DFT results

Ge₂P₂Te₅ (P3̄m1) was studied in rVV10, where its volume equals 27.7 Å³/atom.
Sr3NF3 (Pm-3m) was studied in vdW-DF3-opt2, where its volume equals 19.3 Å³/atom.